Simulation summary

r2SCAN meta-GGA gives SrCu11Cd6AlGe5Te24 (P1) a volume of 29.6 Å³/atom.